DFT results

Crystal	Symmetry	Theory	Remark	Highest zone-center phonon [cm⁻¹]
Nb2CIn MAX phase	-	DFT-r2SCAN	without LO-TO splitting	625
BaPbZr2O6	No. 38	DFT-PBE	without LO-TO splitting	686